DFT results

compound & symmetry & theory & logarithmic average phonon frequency ω$_{log}$ [meV] & intrinsic London penetration depth [nm] & superconducting coherence length in the clean limit [nm] & twice the first moment of the Eliashberg function α²F(ω) [meV²] \\
\hline
hexagonal Ni$_{2}$VGe & P6$_{3}$/mmc, no. 194 & PBEsol & 16.2 & 100 & 257 & 177 \\